Computed values

B3LYP-D4/C-PCM run on the first transition state in the aqueous cleavage of the Si-Si bond of Si(SiH3)(OH)2-SiH3 (a cluster model of silicon) by OH⁻, 4 further explicit waters, etchant at 1 mol/L, associative path; at this point: Si-O forms finished: Si-Si distance (bond to the leaving group) = 2.347 Å, magnitude of the imaginary frequency = 102 cm-1, Si-O distance (forming bond) = 2.370 Å, angle between the forming bond and the bond to the leaving group = 79 degrees
B3LYP-D4/C-PCM run on the fourth intermediate in the aqueous cleavage of the Si-Si bond of SiH(NH2)2-SiH3 (a cluster model of silicon-rich nitride) by water, 3 further explicit waters, in pure water, associative path; at this point: with the bond broken and a new group on the center finished: Si-Si distance (bond to the leaving group) = 4.425 Å
ωB97X-D3(BJ) run on VOCl₃ + Si₂H₆ → V(SiH₃O)(SiH₃)Cl₃ (addition, gas phase) (remark: a species has a lower, rearranged form) finished: Si-Si distance (broken bond, in the product) = 4.40 Å, Si-Si Mayer bond order (broken bond, in the product) = 0.00, V-Si distance (new bond in the product) = 2.50 Å, V-Si Mayer bond order (new bond in the product) = 0.74, Si-O distance (new bond in the product) = 1.68 Å, Si-O Mayer bond order (new bond in the product) = 0.93
B3LYP-D4/C-PCM run on INT1 on the aqueous pathway for HF₂⁻ scission of the Si–Si bond of the silicon model cluster SiF₃–SiH₂SiH₃, 3 further explicit waters, etchant at 1 mol/L, associative path; at this point: adduct finished: Si-Si distance (bond to the leaving group) = 2.344 Å
B3LYP-D4/C-PCM run on aqueous SiF3-Si(GeH3)3, before any attack on the bond shown by the dash finished: Si-Si distance (bond to the leaving group) = 2.312 Å
B3LYP-D4/C-PCM run on transition state 2 in the cleavage of the Si-Si bond of Si(SiH₃)F₂-SiH₃, a cluster model of Si, by H2O in aqueous solution, 2 further explicit waters, in pure water, associative path; at this point: Si-Si breaks and 2 H transfers finished: Si-Si distance (bond to the leaving group) = 3.422 Å, magnitude of the imaginary frequency = 88 cm-1
B3LYP-D4/C-PCM run on the intermediate in the aqueous cleavage of the Si-Si bond of SiF3-SiH2PH2 (a cluster model of phosphorus-doped silicon) by water, 3 further explicit waters, in pure water, associative path; at this point: adduct finished: Si-Si distance (bond to the leaving group) = 2.347 Å, Si-O distance (new bond) = 1.693 Å, angle between the new bond and the bond to the leaving group = 122 degrees
B3LYP-D4/C-PCM run on third transition state in the aqueous cleavage of the Si-Si bond of SiF3-SiH3 (a cluster model of silicon) by HF2⁻ with NH4⁺, 3 further explicit waters, etchant at 1 mol/L, its parts already together, associative path; at this point: Si-Si breaks and H transfer finished: Si-Si distance (bond to the leaving group) = 3.194 Å, magnitude of the imaginary frequency = 125 cm-1
B3LYP-D4/C-PCM run on second transition state in the aqueous cleavage of the Si-Si bond of Si(OH)-Si at a corner of a ten-atom cage cut from silicon and capped with H, as on a (111) face (a cluster model of silicon) by water (helped by NH3), 3 further explicit waters, etchant at 1 mol/L, direct path with no adduct; at this point: H transfer finished: Si-Si distance (bond to the leaving group) = 4.154 Å, magnitude of the imaginary frequency = 945 cm-1
B3LYP-D4/C-PCM run on second transition state in the aqueous cleavage of the Si-Si bond of SiH(OSiH3)2-SiH3 (a cluster model of silicon's native oxide) by F⁻ with NH4⁺, 3 further explicit waters, etchant at 1 mol/L, its parts already together, associative path; at this point: Si-Si breaks finished: Si-Si distance (bond to the leaving group) = 2.954 Å, magnitude of the imaginary frequency = 110 cm-1
B3LYP-D4/C-PCM run on third transition state of the wet etch of Si by aqueous OH⁻, for cleavage of the Si-Si bond of the cluster Si(SiH₃)₃-SiH₃, 3 further explicit waters, etchant at 1 mol/L, associative path; at this point: H transfer finished: Si-Si distance (bond to the leaving group) = 3.992 Å, magnitude of the imaginary frequency = 818 cm-1
B3LYP-D4/C-PCM run on the third transition state in the aqueous cleavage of the Si-Si bond of SiH(SiH3)(OH)-SiH3 (a cluster model of silicon) by water (helped by NH3), 3 further explicit waters, etchant at 1 mol/L, associative path; at this point: H transfer finished: Si-Si distance (bond to the leaving group) = 3.985 Å, magnitude of the imaginary frequency = 1060 cm-1
B3LYP-D4/C-PCM run on TS-1 of Si-Si bond breaking by water in the silicon model cluster SiH₂(SiH₃)-SiH₃ in aqueous solution, 6 further explicit waters, in pure water, direct path with no adduct; at this point: Si-O forms, Si-Si breaks and 2 H transfers finished: Si-Si distance (bond to the leaving group) = 2.836 Å, magnitude of the imaginary frequency = 79 cm-1, Si-O distance (forming bond) = 1.752 Å, angle between the forming bond and the bond to the leaving group = 175 degrees